Simulation summary

Task: estimate the PBEsol result for tetragonal YBiSb<sub>4</sub>O<sub>8</sub>BrCl (No. 107).
Answer: calculated band gap 0.53 eV

Task: estimate the HSE06 result for trigonal Cd<sub>5</sub>ZnTe<sub>6</sub> (No. 157).
Answer: calculated band gap 1.60 eV

Q: What does PBEsol give for a neutral La-on-Al antisite in La2RhAl4Ge2 (C2/m) (36-atom cell, from the pure elements)?
A: The defect formation energy is 1.62 eV.

Task: estimate the LDA result for the point defect P<sub>O</sub> (site 3 of 3) in monoclinic InMoO<sub>4</sub>F (No. 12) (1 in every 16 substituted) (remark: doubtful).
Answer: calculated widest gap near the Fermi level 1.360 eV

Q: What does PBEsol give for cubic MgIrCoAl (No. 216)?
A: The energy of formation is -0.42 eV/atom.

Q: What does r2SCAN give for monoclinic Cr<sub>2</sub>AsPS<sub>8</sub> (No. 8)?
A: The hole mass (harmonic mean over directions) is 1.128 m_e and the largest spin moment on one atom is 2.983 μB.

Q: What does r2SCAN give for the (100) surface of monoclinic Sn<sub>2</sub>MnTe<sub>4</sub> (No. 12) (20.3 Å slab)?
A: The work function is 4.63 eV.

Task: estimate the OFR2 result for the point defect V<sub>Ag</sub> (q = 0) (9-fold site) in trigonal Sc<sub>3</sub>Ag<sub>4</sub>Ge<sub>2</sub> (No. 157) (cell size N<sub>atoms</sub> = 27).
Answer: density of states within about 0.4 eV of the Fermi level 0.519 states/eV per atom

Q: What does BEEF-vdW give for the (010) surface of monoclinic Bi<sub>5</sub>Sb<sub>7</sub> (No. 8) (13.2 Å slab) (remark: doubtful: it includes the strain energy of another functional's geometry)?
A: The surface energy is 0.43 J/m2.

Q: What does LDA give for the (100) surface of BaMgPt2Al (I-4m2) (6.4 Å film)?
A: The work function is 3.26 eV.

Task: estimate the r2SCAN result for Zn2Si33C35 (P1) (close pair).
Answer: interaction energy of the pair (negative for attraction) -0.506 eV

Task: estimate the r2SCAN+D3(BJ) result for the point defect Sb<sub>Se</sub> (next to 3 Pt) in trigonal Sn<sub>3</sub>PtS<sub>6</sub>Se<sub>2</sub> (No. 156) (1 in every 6 substituted) (remark: doubtful).
Answer: net spin moment of the cell 0.125 μB and largest spin moment on one atom 0.021 μB

Q: What does r2SCAN+SOC give for the point defect In<sub>V</sub> in C15 TaV<sub>2</sub> (1 in every 16 substituted)?
A: The density of states within about 0.4 eV of the Fermi level is 0.915 states/eV per atom.

Q: What does r2SCAN give for the point defect Au<sub>Rh</sub> in cubic CrFe<sub>4</sub>Rh (No. 216) (1 in every 4 substituted)?
A: The density of states within about 0.4 eV of the Fermi level is 0.820 states/eV per atom, the spin polarisation near the Fermi level is 13.11 % and the largest spin moment on one atom is 3.409 μB.

Q: What does PBEsol give for tetragonal Hf<sub>2</sub>PtAl<sub>2</sub> (No. 127)?
A: The density of states within about 0.4 eV of the Fermi level is 0.411 states/eV per atom.

Task: estimate the r2SCAN result for tetragonal Zn<sub>2</sub>Ga (No. 139).
Answer: density of states within about 0.4 eV of the Fermi level 0.233 states/eV per atom